First-principles data

Ge(100)-(2×1), with one SH and one H on each dimer, and every SH on the same side of the row, recoil ejection of GeH from the surface, kick along the outward normal to the group GeH as a whole, which has 3 Ge-Ge bonds to the surface and whose Ge lies 2.34 Å below the highest atom, 1.28 nm² cell at 0 K / r2SCAN molecular dynamics (remark: this method missed its lab check on differences between elements' cohesive energies; a weaker kick sends it skimming sideways, and might free it in the end) / minimum recoil kinetic energy needed to escape the surface 7.77 eV / ratio of threshold recoil energy to frozen-atom removal energy 1.38
silicon (100) (clean p(2×2) asymmetric-dimer starting surface, HBr uptake 6.8 nm⁻²), recoil ejection of SiBr3(SiH) from the surface, SiBr3(SiH) group with 2 Si–Si bonds to the solid and its Si at 3.10 Å below the outermost atom, launched as a whole along the outward normal, 1.18 nm² surface cell, T = 0 K / r2SCAN molecular dynamics (remark: this method missed its lab check on differences between elements' cohesive energies; a weaker kick already tears the group apart; the threshold for a recoil of one of its atoms alone could be quite different) / minimum recoil kinetic energy needed to escape the surface 7.15 eV / ratio of threshold recoil energy to frozen-atom removal energy 1.60
(110) surface of molybdenum, initially bare, with 7.2 sulfur atoms added per square nanometer, recoil ejection of MoS from the surface, MoS incl. shared ligands, outward surface-normal kick, 10 Mo-Mo, 1 Mo-S, 3 S-Mo surface bonds, Mo 1.72 Å below the top atom, 0.84 nm² cell, 0 K / r2SCAN molecular dynamics (remark: this method missed its lab check on differences between elements' cohesive energies; it passes close to another atom; the threshold for a recoil of one of its atoms alone could be quite different) / minimum recoil kinetic energy needed to escape the surface 11.1 eV / ratio of threshold recoil energy to frozen-atom removal energy 1.09
GaN(0001) with 0.75 ML OH and 0.25 ML H2O on top Ga sites, recoil ejection of H2O from the surface, whole H2O group kicked along the outward surface normal, 1 O–Ga bond to the surface, group's O atom 0.52 Å below the topmost atom, 1.05 nm² cell, 0 K / r2SCAN molecular dynamics (remark: not checked against measurements; may be off, as the trajectory didn't conserve energy well; the threshold for a recoil of one of its atoms alone could be quite different) / minimum recoil kinetic energy needed to escape the surface 2.49 eV / ratio of threshold recoil energy to frozen-atom removal energy 0.94
AlN(0001) with 0.75 ML NH2 and 0.25 ML NH3 on top Al sites, recoil ejection of Al(NH3) from the surface, 1.00 nm² cell, 0 K, initial velocity along the outward normal given to the whole Al(NH3) unit, which is anchored by 3 Al-N bonds and whose Al sits 2.54 Å below the top atom / r2SCAN molecular dynamics (remark: not checked against measurements; a weaker kick already tears the group apart; the threshold for a recoil of one of its atoms alone could be quite different) / threshold recoil energy (at which the Al leaves as Al) 23.1 eV
Si0.5Ge0.5(100)-(2×1), with one H on each dimer atom, recoil ejection of SiH from the surface, kick along the outward normal to the group SiH as a whole, which has 2 Si-Ge and 1 Si-Si bonds to the surface and whose Si lies 1.50 Å below the highest atom, 1.22 nm² cell at 0 K / r2SCAN molecular dynamics (remark: not checked against measurements; a weaker kick sends it skimming sideways, and might free it in the end) / minimum recoil kinetic energy needed to escape the surface 8.79 eV / ratio of threshold recoil energy to frozen-atom removal energy 1.30
rearranged form of amorphous HfO2 with F, then modified (added HF: 5.0 per nm²), recoil ejection of H from the surface, PKA: H with 1 H–F bond to the surface, depth from topmost atom: 2.36 Å, direction: outward normal, cell: 1.19 nm², temperature: 0 K / r2SCAN molecular dynamics (remark: not checked against measurements; a learned potential made the glass) / minimum recoil kinetic energy needed to escape the surface 6.33 eV / ratio of threshold recoil energy to frozen-atom removal energy 1.02
(110) surface of aluminum, initially bare, with 1.1 chlorine atoms added per square nanometer, recoil ejection of Cl from the surface, outermost Cl atom with 1 Cl-Al bond to the surface, recoil along the outward surface normal, 0.90 nm² cell, 0 K / r2SCAN molecular dynamics (remark: this method missed its lab check on differences between elements' cohesive energies; the fragment may still share charge with the slab where its flight was stopped) / minimum recoil kinetic energy needed to escape the surface 4.84 eV / ratio of threshold recoil energy to frozen-atom removal energy 1.26